DFT results

1. ion-pair process e⁻ + RuF2(CO) → [RuF2]⁻ + [CO]⁺ + e⁻ (gas phase): r2SCAN-D4//ωB97X-D3(BJ) (remark: not checked against measurements) thermochemical threshold at 0 K 13.44 eV
2. appearance of O⁺ from gaseous RuOF3 under electron impact (co-products: RuF3 + 2 e⁻): B2GP-PLYP-D3(BJ)//ωB97X-D3(BJ) (remark: not checked against measurements) thermochemical threshold at 0 K 17.91 eV
3. gas-phase electron-impact dissociative ionization e + TeOF$_3$ → TeF$_3$⁺ + O + 2e: r2SCAN-D4//ωB97X-D3(BJ) (remark: not checked against measurements) thermochemical threshold at 0 K 11.66 eV
4. gas-phase dissociative ionization e⁻ + LaCl3(NCMe) → LaCl2(NCMe)⁺ + Cl + 2 e⁻, NCMe: acetonitrile: r2SCAN-D4//ωB97X-D3(BJ) (remark: not checked against measurements) thermochemical threshold at 0 K 10.37 eV